Computed values

## Hf5NbFe4 (P4/mmm)
r²SCAN-L results
density of states within about 0.2 eV of the Fermi energy: 0.441 states/eV per atom

## ordered GaP₀.₆As₀.₄ (Imm2, No. 44)
MACE-MPA-0 (machine-learned potential) results
remark: without LO-TO splitting
highest-frequency Γ mode without LO–TO splitting: 355 cm-1

## ordered Cs₀.₅K₀.₅S (P-62m, No. 189)
TPSS results
remark: doubtful
hole eff. mass (directional harmonic avg.): 2.868 mₑ

## Sr₂BaO₃ (Immm, No. 71)
hybrid DFT (HSE06) results
computed band gap: 3.91 eV

## Sc7GaN8 (C2/m), neutral Sc vacancy (site 2 of 4), 32-atom cell, from the pure elements
PET-OMat-S (machine-learned potential) results
defect formation enthalpy ΔHf: 9.01 eV

## ordered In₀.₂₅Al₀.₇₅N (R3m, No. 160)
DFT-PBEsol results
cell volume per atom: 11.7 Å³/atom

## CdCu₂SiS₄ (Pmn2₁, No. 31), Hf_Cu center, substituted fraction x = 1/8
SOGGA11 results
total spin magnetic moment of the cell: 0.926 μB
largest atomic spin magnetic moment: 0.348 μB

## SrNi2Si2 (I4/mmm)
HISS results
computed band gap: 0.00 eV

## Al₄W₂Sc (I4/mmm, No. 139), Zn_Al center, substituted fraction x = 1/16
DFT-PBEsol results
energy of substitution: 0.37 eV

## Mn₃VTe₈, neutral vanadium on the Te site (next to 3 Mn) in a sheet, 36-atom host supercell
DFT (r2SCAN) results
thickness d from the bottommost to the topmost atom: 3.474 angstrom
average outward breathing displacement of the defect's nearest neighbours: 0.578 angstrom
largest atomic shift in the host crystal: 0.590 angstrom

## Al₂SrTe₄ (I422, No. 97), V_Te⁰ center, 28-atom host supercell
vdW-DF-C09 results
computed largest energy gap near the Fermi level: 1.445 eV
computed gap between the highest occupied and lowest unoccupied levels: 1.445 eV

## V₂SiN₂S₂ (P-6m2, No. 187)
hybrid DFT (HSE06) results
computed largest energy gap near the Fermi level: 0.288 eV
computed gap between the highest occupied and lowest unoccupied levels: 0.288 eV